We ran DFT (r2SCAN) on CuBa16Ge15Si16 in R3 and found that its elastic shear modulus is 32 GPa and its Young modulus is 79 GPa. We ran DFT (r2SCAN) on TaCuO3 in C2/m and found that its elastic shear modulus is 32 GPa and its Young modulus is 81 GPa. We ran DFT (r2SCAN) on Mn2NaN3 in Cmc2_1 and found that its elastic shear modulus is 43 GPa and its Young modulus is 116 GPa. We ran r²SCAN+rVV10 on Ga10NiLa2 in I4/mmm and found that its elastic shear modulus is 47 GPa and its Young modulus is 118 GPa.